Q: What does DFT-PBEsol give for Bi<sub>Zr</sub> (site 1 of 2) in Zr<sub>3</sub>Ti<sub>5</sub>N<sub>8</sub> (R-3m) (Bi doping level: 11.1%)?
A: The density of states within about 0.4 eV of the Fermi energy is 0.387 states/eV per atom.

Q: What does LAK give for Hf<sub>2</sub>MoPt (Fm-3m)?
A: The density of states within about 0.4 eV of the Fermi energy is 0.328 states/eV per atom.

Task: estimate the DFT-PBEsol result for Ti2SiGe3 (C222).
Answer: density of states within about 0.4 eV of the Fermi energy 0.386 states/eV per atom

Task: estimate the r2SCAN+SOC result for a neutral Si vacancy (site 11 of 11) in GeSi11C2 (Cm) (28-atom cell).
Answer: density of states within about 0.4 eV of the Fermi energy 0.134 states/eV per atom